First-principles data

(100) face of bare copper, ordered monolayer of the amine C18H39N (R-NH2 → RNH2*, R = octadecyl) | optB88-vdW on rev-vdW-DF2 geometries (remark: not checked against measurements; a small difference, which magnifies errors; at one density or more, not every molecule is bonded to the surface) | reaction energy ΔEr per molecule inserted into the monolayer (from 4.51 to 5.26 molecules/nm², negative if downhill) -2.9 eV
methylated amorphous SiO2 (a model of SiOCH), with 2.8 Si-CH3 and 1.4 OH per nm², inhibitor layer of pivalic acid (bound by tBuCOOH + OH* → C5H9O2* + H2O), 1.45 nm² cell | rev-vdW-DF2//r2SCAN+rVV10 (remark: r2SCAN+rVV10 missed its lab check on layers' densities and losses; another form might fill its gaps; one patch of a glass that a learned potential made; the slab may have a lower form; this layer may not form) | stepwise reaction energy per added molecule for a coverage increase from 0 to 0.7 molecules/nm² -0.08 eV | stepwise reaction energy per added molecule for a coverage increase from 0.7 to 1.4 molecules/nm² 0.54 eV
bare TiN(100), inhibitor layer of butanal (bound by butanal → C4H7O* + ½ H2), 1.78 nm² cell | rev-vdW-DF2//r2SCAN+rVV10 (remark: r2SCAN+rVV10 missed its lab check on layers' densities and losses) | stepwise reaction energy per added molecule for a coverage increase from 4.5 to 5 molecules/nm² -0.89 eV | stepwise reaction energy per added molecule for a coverage increase from 5 to 5.6 molecules/nm² -0.76 eV | stepwise reaction energy per added molecule for a coverage increase from 5.6 to 6.2 molecules/nm² -0.30 eV
OH-terminated amorphous Al2O3 (7.2 OH nm⁻²), inhibitor layer of 1,2-ethanedithiol (bound by ethanedithiol + OH* → C2H5S2* + H2O), 1.11 nm² cell | r2SCAN+rVV10 (remark: this method missed its lab check on layers' densities and losses; one patch of a glass that a learned potential made; the slab has a lower form) | stepwise reaction energy per added molecule for a coverage increase from 0 to 0.9 molecules/nm² -0.20 eV | stepwise reaction energy per added molecule for a coverage increase from 0.9 to 1.8 molecules/nm² -0.36 eV